[MS2] Al12P9Sb2As (Cm, #8), neutral vacancy on the P sublattice (site 4 of 6), 24-atom supercell, elemental reference states (remark: doubtful: it includes the strain energy of another functional's geometry): defect formation energy = 4.58 eV
[PBEsol+D3(BJ)] boron arsenide, neutral vacancy on the As sublattice in a sheet, 32-atom simulation cell, B-rich chemical potentials (remark: doubtful: it includes the strain energy of another functional's geometry): defect formation energy = 6.87 eV
[revPBE] SrAl4O7 (C2/c), neutral O interstitial, 24-atom cell, from the pure elements (remark: doubtful: it includes the strain energy of another functional's geometry): defect formation energy = 1.24 eV
[rev-vdW-DF2] ordered Hf0.5Ti0.5Si2 (Amm2, #38), neutral Ti-on-Hf antisite, 30-atom supercell, elemental reference states (remark: doubtful: it includes the strain energy of another functional's geometry): defect formation energy = 0.15 eV
[PBE] ordered Zr0.5Ti0.5PtSn (R3m, #160), neutral Pt-on-Ti antisite, 24-atom supercell, elemental reference states: defect formation energy = 3.32 eV
[PBEsol] Li2TaNbO6 (R3), neutral O vacancy (site 1 of 2), 40-atom cell, from the pure elements: defect formation energy = 6.33 eV
[PBE] spinel manganese chromite, neutral vacancy on the Mn sublattice, 28-atom supercell, elemental reference states (remark: doubtful): defect formation energy = 2.27 eV
[PET-MAD-S 1.6 (machine-learned potential)] PdPt3Si4 (Pm, #6), neutral vacancy on the Pd sublattice, 32-atom supercell, elemental reference states: defect formation energy = 1.85 eV
[PBEsol] SrBa2Si6 (P-1, #2), neutral vacancy on the Sr sublattice, 36-atom supercell, elemental reference states: defect formation energy = 2.78 eV
[LDA] ordered W0.5Mo0.5N (P3m1, #156), neutral vacancy on the Mo sublattice (site 1 of 2), 32-atom supercell, elemental reference states: defect formation energy = 1.07 eV
[PBEsol] ordered Hf1.5Zr0.5CN (I4/mmm, #139), neutral vacancy on the Zr sublattice, 32-atom supercell, elemental reference states: defect formation energy = 5.17 eV
[PBE] PtSSe, neutral Pt-on-S antisite in a sheet, 36-atom supercell, elemental reference states (remark: doubtful: it includes the strain energy of another functional's geometry): defect formation energy = 2.06 eV
[PBEsol] P-AlTi3C, neutral vacancy on the C sublattice, 40-atom supercell, elemental reference states: defect formation energy = 2.45 eV
[PBEsol] ordered MgSi0.5Ge0.5O3 (Cm, #8), neutral vacancy on the O sublattice (next to 2 Ge, 1 Mg and 1 Si), 30-atom supercell, elemental reference states (remark: doubtful: it includes the strain energy of another functional's geometry): defect formation energy = 4.42 eV
[SevenNet-l3i5 (machine-learned potential)] Ta2ZrC3 (P2/m, #10), neutral vacancy on the Ta sublattice (site 3 of 3), 24-atom supercell, elemental reference states: defect formation energy = 5.40 eV
[PBE] BiAg2O3 (Pc, #7), neutral vacancy on the Bi sublattice (site 2 of 2), 24-atom supercell, elemental reference states (remark: doubtful: it includes the strain energy of another functional's geometry): defect formation energy = 4.60 eV
[PBEsol] manganese aluminate spinel (Fd-3m, #227), neutral vacancy on the Al sublattice, 28-atom supercell, elemental reference states: defect formation energy = 6.87 eV
[PBEsol] AlGaTi (I41md, #109), neutral Ti-on-Al antisite (next to 2 Al, 6 Ga and 4 Ti), 24-atom supercell, elemental reference states: defect formation energy = 0.29 eV
[revPBE] In2GaAlO6 (P-6m2), neutral Al-on-In antisite, 30-atom cell, from the pure elements (remark: doubtful: it includes the strain energy of another functional's geometry): defect formation energy = -3.20 eV
[PBE] WHf4C5 (R-3m, #166), neutral vacancy on the Hf sublattice (site 2 of 2), 30-atom supercell, elemental reference states (remark: doubtful: it includes the strain energy of another functional's geometry): defect formation energy = 9.08 eV
[PBE] YSc6AlN8 (C2/m), neutral N vacancy (next to 1 Al, 4 Sc and 1 Y), 32-atom cell, from the pure elements: defect formation energy = 3.10 eV
[PBEsol] LiCuIn2Te4 (I-4), neutral In-on-Li antisite, under +2% of biaxial strain in the (001) plane, 32-atom cell, from the pure elements (remark: doubtful): defect formation energy = 2.45 eV
[PET-OMAD-S (machine-learned potential)] β-gold monoselenide, neutral vacancy on the Se sublattice, 36-atom simulation cell, Se-rich chemical potentials (remark: doubtful: it includes the strain energy of another functional's geometry): defect formation energy = 1.81 eV
[PET-OMat-S (machine-learned potential)] ordered ZnTe0.75S0.25 (P-43m, #215), neutral vacancy on the Zn sublattice, 32-atom supercell, elemental reference states: defect formation energy = 2.01 eV
[MACE-MPA-0 (machine-learned potential)] SnGe3O8 (Cmmm), neutral Sn-on-Ge antisite (site 1 of 2), 24-atom cell, from the pure elements: defect formation energy = 0.20 eV
[LDA] half-Heusler SnCuMg, neutral B at an interstitial site, 24-atom supercell, elemental reference states (remark: doubtful: it includes the strain energy of another functional's geometry): defect formation energy = 2.78 eV
[PBEsol] ordered MnGa0.5Al0.5Sn (P4mm, #99), neutral vacancy on the Ga sublattice, 24-atom supercell, elemental reference states: defect formation energy = 1.33 eV
[r2SCAN] AlGa2Sb3 (P3m1, #156), neutral Al-on-Sb antisite (next to 3 Al and 1 Ga), 24-atom supercell, elemental reference states (remark: doubtful: it includes the strain energy of another functional's geometry): defect formation energy = 2.26 eV
[LDA] Ti2Ni2AlSb (R3m), neutral Al vacancy, 24-atom cell, from the pure elements (remark: doubtful: it includes the strain energy of another functional's geometry): defect formation energy = 4.49 eV
[PBEsol] AgAuCa2Sb4 (P-4m2, #115), neutral vacancy on the Au sublattice, 32-atom supercell, elemental reference states: defect formation energy = 0.98 eV
[PBEsol] stishovite (SiO2) (P42/mnm), neutral O vacancy, 24-atom cell, O-rich (remark: doubtful: it includes the strain energy of another functional's geometry): defect formation energy = 6.57 eV
[MACE-MPA-0 (machine-learned potential)] ordered Mg0.5Zn0.5GeO3 (R3, #146), neutral vacancy on the Ge sublattice (site 1 of 2), 40-atom supercell, elemental reference states: defect formation energy = 9.77 eV